DFT (PBE) gives orthorhombic perovskite TiBaO3 (uniaxial [100] strain of -2.4%) a maximum first-shell bond length around barium of 3.170 Å and an avg. transverse strain ε_T of 1.415 %.
DFT (PBEsol) gives BaSrTi2O6 (Amm2) a maximum first-shell bond length around barium of 2.865 Å.
DFT (r2SCAN) gives BaCaTi2O6 (Amm2) (-1.5% biaxial strain in the (001) plane) a maximum first-shell bond length around barium of 2.901 Å and a perpendicular strain ε_⊥ along the (001) normal of 0.994 %.